DFT results

r2SCAN predicts that AgSiBO4 in I-4 (300 K) has a lattice thermal conductivity along the a axis of 8.5 W/m-K, a lattice contribution to the b-axis thermal conductivity of 8.5 W/m-K and a phonon thermal conductivity parallel to c of 6.2 W/m-K.
r2SCAN+rVV10 predicts that defect chalcopyrite CdGa2Te4 in I-4 (at 300 K) has a lattice thermal conductivity along the a axis of 3.3 W/m-K, a lattice contribution to the b-axis thermal conductivity of 3.3 W/m-K and a phonon thermal conductivity parallel to c of 3.8 W/m-K.
r2SCAN predicts that GeRuS in Pmn2_1 (300 K) has a lattice thermal conductivity along the a axis of 24 W/m-K, a lattice contribution to the b-axis thermal conductivity of 18 W/m-K and a phonon thermal conductivity parallel to c of 17 W/m-K.
r2SCAN+U predicts that Y5Mo2O12 in Pmn21 (at 600 K) has a lattice component of thermal conductivity (κ_l) of 2.5 W/m-K, an isotopically pure lattice thermal conductivity of 2.5 W/m-K, a lattice contribution to the thermal conductivity with 100 nm grains of 2.0 W/m-K, a lattice thermal diffusivity of 0.84 mm²/s, a constant-volume volumetric heat capacity ρc_v of 2.92 MJ/(m³ K) and a heat-capacity-weighted phonon–phonon linewidth in per cent of frequency of 5.7.